According to r2SCAN+rVV10, Hg2O (space group P21/c) has a bulk modulus of 39 GPa.
At the r²SCAN level, NaPF6 (space group #225) shows a bulk modulus of 27 GPa.
According to r2SCAN+rVV10, Ba3MnO4 (space group P21) has a bulk modulus of 58 GPa.
According to r²SCAN, Nowotny–Juza LiCdAs (NSP calculation) has a bulk modulus of 52 GPa.